Computed values

r2SCAN predicts that melt-quenched amorphous Ta66N34 (remark: a learned potential made the glass; some cells are partly ordered) has a harmonic lattice specific heat CV at 500 K of 0.187 kJ/(kg K) and a harmonic lattice specific heat CV at 600 K of 0.191 kJ/(kg K).
r2SCAN+rVV10 predicts that melt-quenched amorphous (Al2O3)0.484(SiO2)0.413(Ta2O5)0.103 (remark: a learned potential made the glass; this method failed its lab check; its conductivities tend to be low) has a thermal conductivity at 600 K from Allen-Feldman theory of 1.23 W/(m·K).
r2SCAN+rVV10 predicts that melt-quenched amorphous (SiO2)0.802(La2O3)0.12(Al2O3)0.078 (remark: a learned potential made the glass) has a Cahill-Pohl minimum thermal conductivity at 300 K of 0.92 W/(m·K), a high-temperature limit of the Cahill-Pohl minimum thermal conductivity of 1.0 W/(m·K), a longitudinal sound velocity vl of 5.14 km/s and a S-wave velocity of 2.91 km/s.
r2SCAN+rVV10 predicts that melt-quenched amorphous Si43C9N27H21 (at.%, density 2.401 g/cm³) (remark: a learned potential made the glass) has a Cahill-Pohl minimum thermal conductivity at 300 K of 1.4 W/(m·K), a high-temperature limit of the Cahill-Pohl minimum thermal conductivity of 1.9 W/(m·K), a longitudinal sound velocity vl of 8.21 km/s and a S-wave velocity of 4.88 km/s.
r2SCAN+rVV10 predicts that melt-quenched amorphous (TiO2)0.47(SiO2)0.27(HfO2)0.26 (remark: a learned potential made the glass) has a gravimetric density of 4.767 g/cm^3, a Young's modulus (Y) of 104.428 GPa, an avg. CN of cations of 5.224, an average bond length d_avg of 1.917 Å and an energy of formation of -3.284 eV atom⁻¹.
r2SCAN with HSE06's shift predicts that melt-quenched amorphous In11Si31Te58 (remark: a learned potential made the glass; this method failed a lab check: Tauc gap, between like materials) has a computed Tauc bandgap Eg of 1.118 eV.
r2SCAN+rVV10 gives melt-quenched amorphous (TiO2)0.528(SiO2)0.348(Nb2O5)0.124 (remark: a learned potential made the glass; this method failed its lab check; its conductivities tend to be low) a thermal conductivity at 100 K from Allen-Feldman theory of 0.441 W/(m·K), a thermal conductivity at 150 K from Allen-Feldman theory of 0.612 W/(m·K), a thermal conductivity at 200 K from Allen-Feldman theory of 0.735 W/(m·K), a thermal conductivity at 250 K from Allen-Feldman theory of 0.826 W/(m·K), a thermal conductivity at 400 K from Allen-Feldman theory of 0.988 W/(m·K) and a thermal conductivity at 500 K from Allen-Feldman theory of 1.04 W/(m·K).
r2SCAN+rVV10 predicts that melt-quenched amorphous (HfO2)0.883(Ta2O5)0.117 (remark: a learned potential made the glass; this method failed its lab check; its conductivities tend to be low) has a thermal conductivity at 100 K from Allen-Feldman theory of 0.390 W/(m·K), a thermal conductivity at 150 K from Allen-Feldman theory of 0.534 W/(m·K), a thermal conductivity at 200 K from Allen-Feldman theory of 0.644 W/(m·K), a thermal conductivity at 250 K from Allen-Feldman theory of 0.727 W/(m·K), a thermal conductivity at 400 K from Allen-Feldman theory of 0.863 W/(m·K) and a thermal conductivity at 500 K from Allen-Feldman theory of 0.907 W/(m·K).
r2SCAN+rVV10 gives melt-quenched amorphous (SiO2)0.758(Y2O3)0.242 (remark: a learned potential made the glass; this method failed its lab check; its conductivities tend to be low) a thermal conductivity (Allen-Feldman, 300 K) of 0.729 W/(m·K) and a thermal diffusivity D at T = 300 K of 0.359 mm²/s.
r2SCAN+rVV10 gives melt-quenched amorphous (ZrO2)0.65(BaO)0.19(TiO2)0.16 (remark: a learned potential made the glass) an electronic dielectric constant of 4.43 and an ε_static of 21.5.
r2SCAN+rVV10 gives melt-quenched amorphous (TiO2)0.75(Bi2O3)0.25 (remark: a learned potential made the glass) a harmonic lattice specific heat CV at 100 K of 0.168 kJ/(kg K), a harmonic lattice specific heat CV at 150 K of 0.246 kJ/(kg K), a harmonic lattice specific heat CV at 200 K of 0.306 kJ/(kg K), a harmonic lattice specific heat CV at 250 K of 0.350 kJ/(kg K), a harmonic lattice specific heat CV at 300 K of 0.382 kJ/(kg K) and a harmonic lattice specific heat CV at 400 K of 0.422 kJ/(kg K).
r2SCAN+rVV10 predicts that melt-quenched amorphous Si89B11 (at.%, density 2.267 g/cm³) (remark: a learned potential made the glass) has a harmonic lattice specific heat CV at 500 K of 0.870 kJ/(kg K) and a harmonic lattice specific heat CV at 600 K of 0.893 kJ/(kg K).